DFT results

MgZnGe (F-43m)
functional: DFT-HSE06
enthalpy of formation: -0.05 eV per atom

La2NiZn (Amm2)
functional: DFT-PBEsol
remark: without LO-TO splitting
highest Γ-point phonon frequency: 181 cm⁻¹

Al₄TiAg₃ (P4/mmm), in the Ag₃CoAl₄ lattice
functional: DFT-PBEsol
remark: without LO-TO splitting
highest Γ-point phonon frequency: 350 cm⁻¹

ThSrCl₆ (R-3)
functional: DFT-HSE06
computed Eg: 6.67 eV